HfN4O4W2Zr (space group Cm) by HSE06@PBE => calculated Eg 2.38 eV
PdPtSn8 (space group C222) by DFT (PBE) => calculated Eg 0.00 eV
Ni2PdPtSi4 (space group Pm) by DFT (PBEsol) => calculated Eg 0.00 eV
Al2CNTi4 (space group P-3m1), (10-10) surface, 13.1 Å thick film by DFT (PBE) => calculated Eg 0.00 eV
PtSi2Zr (space group Pmc2_1), (010) surface, 13.9 Å thick film by r2SCAN meta-GGA => calculated Eg 0.00 eV
cubic AlF6K2Li by DFT (PBE) => calculated Eg 7.46 eV
GaInSeTe (space group P3m1), 2D slab, 2L by PBE+D3(BJ) => calculated Eg 0.54 eV
AgCoAl (space group I4mm), (100) surface, 5.8 Å film by r2SCAN meta-GGA => calculated Eg 0.00 eV
HgSnTi2, film with its surfaces parallel to the (110) planes, ~7 Å slab cut parallel to {101} of the tetragonal parent structure, with Pb occupying the outermost Hg sites by DFT (PBEsol) => calculated Eg 0.00 eV
LiF (space group Fm-3m), (110) surface, 4.3 Å film by HSE06@PBE => calculated Eg 7.65 eV [expt.: bulk LiF (Fm-3m): band gap = 13.6 eV (direct)]
Fe2Mn (space group P-3m1), (0001) surface, 7.3 Å thick film by DFT (PBE) (remark: doubtful) => calculated Eg 0.00 eV
IMoP (space group P6_3mc) by r2SCAN meta-GGA => calculated Eg 0.00 eV